First-principles data

ZnCaAsF (#129) by HLE17 -> calculated bandgap energy 1.71 eV
FeMn5 (#189) by MACE-MPA-0 (machine-learned potential) -> elastic stiffness coefficient c44 58.72 GPa, ν_VRH 0.345, polycrystalline longitudinal sound velocity 6.361 km s⁻¹, aggregate shear-wave velocity V_S 3.091 km s⁻¹, elastic Debye temperature θ_D 468.1 K
Na3Fr2Br5 (#12) by r²SCAN -> ε_∞ (isotropic average) 2.652, directionally averaged long-wavelength refractive index 1.628
NiTaSi (#216), +2% (001) biaxial strain by HSE -> V/N 15.1 Å³ per atom
CuAu2Zn3 (P4/mmm) by r2SCAN+rVV10 -> V/N 14.4 Å³ per atom
ordered Rb0.8Na0.2H (#166) by r²SCAN -> harmonic average of the effective mass of holes over crystal directions 1.601 m_e
ordered Hf0.25Zr0.75C (#221) by vdW-DF-cx (remark: doubtful: it includes the strain energy of another functional's geometry) -> energy of mixing ΔE_mix (reference states: ZrC and HfC, both in space group Fm-3m) 2.312 meV per atom
LiRhSe2 (P-3m1) by r²SCAN -> harmonic average of the effective mass of holes over crystal directions 0.863 m_e
211 MAX phase AlTa2C by r²SCAN -> phonon-limited in-plane resistivity ρ_ab at room temperature 9.847 micro-ohm cm, e-ph resistivity at room temperature (I ∥ c) 53.47 micro-ohm cm, λ_e-ph 0.319, mean free path of electrons at room temperature 10.76 nm; vs expt.: resistivity 23 μΩ cm (273 K)
SnCuY3S7 (#173) by r2SCANh -> calculated bandgap energy 2.56 eV
Zr4RhCu (Cmmm) by GGA-PBEsol -> elastic Debye temperature θ_D 325.9 K
wolframite-type GaTaO4 (P2/c), -1.2% biaxial strain in the (001) plane by r²SCAN -> E_strain 3.778 meV per atom, ⟨σ_∥⟩ (tension positive) -4.847 GPa
RbCsGaF5 (Pmmm) by r²SCAN -> E_form -3.05 eV per atom
AlIn2ScN4 (#166), +2.4% (0001) biaxial strain by PBEsol on HSE06 bands + spin-orbit coupling -> mean mobility of electrons over crystal directions at room temperature 807.8 cm2/V·s, electron mobility at room temperature averaged over directions in the strained plane 782.7 cm2/V·s, mobility of electrons along the normal to the strained plane at room temperature 858.1 cm2/V·s, orientation-averaged mobility of holes at room temperature 44.56 cm2/V·s, ⟨μ_h⟩ in the strained plane (300 K) 25.99 cm2/V·s, out-of-plane hole mobility at room temperature (normal to the strain plane) 81.70 cm2/V·s
EuZn2GaSi (I4mm) by HISS -> magnetic moment 1.41 μB per atom
Li3N (trilithium nitride) (#221) by MACE-MPA-0 (machine-learned potential) -> E_form -0.38 eV per atom; vs expt.: Li3N (P6/mmm): formation enthalpy -165 kJ/mol, or -0.428 eV/atom (298 K)